Calculated properties

Cu-for-Al substitution at the Σ7 [1̄11] (321) symmetrical tilt GB of RuAl (CsCl prototype), solute coverage of 1.0 nm⁻²
functional: DFT (PBEsol)
remark: not checked against measurements
segregation energy from the same sort of site in bulk RuAl (negative if bound) (most stable site): -0.41 eV